* bare W(110) versus amorphous SiO2 with 4.1 OH per nm², initial uptake of WCl5 after the inhibitor (dimethylamino)trimethylsilane (100 Pa; a full layer wherever it stays), precursor at 10 Pa: transition-state theory on r²SCAN+rVV10 (no better than guessing on published processes) (remark: this method missed its lab check on sticking probabilities; first steps on ideal surfaces, not a film's selectivity; one patch of a glass that a learned potential made; the slab has a lower form; this approach missed its lab check on selectivity; uptake on W(110) may be too high) log10 of the uptake rate on W(110) over that on SiO2 (250 °C) 18.3